Simulation summary

r2SCAN+rVV10 run on Tl2HgS2 (C2/m, No. 12) finished: volume = 28 Å³ per atom